Simulation summary

[PBE0] Ba4CaMgH12 (P-3m1): E_f = -0.54 eV per atom
[r2SCAN meta-GGA] Mg4NbRh4Ga (Amm2): E_f = -0.55 eV per atom
[r2SCAN meta-GGA] cubic MnNi2Zn (Fm-3m, no. 225): E_f = -0.28 eV per atom
[r2SCAN+U+rVV10] trigonal RbGd2CuO4 (P-3m1, no. 164): E_f = -2.76 eV per atom